CoMnV2(110) surface [P4/mmm], thickness t = 6.1 Å by r2SCAN meta-GGA (remark: doubtful) -> work function Φ 4.62 eV
Co2Pd [P-3m1], (11-20) surface, 3.8 Å film by DFT-LDA -> work function Φ 4.95 eV
Te, (001)-oriented film, approximately 10 Å thick, with S on the outermost Te sites by WC -> work function Φ 6.17 eV
IrRu2, (0001)-oriented film, slab thickness ca. 13 Å, Miller indices {111} referred to the underlying cubic lattice by DFT (PBEsol) -> work function Φ 5.30 eV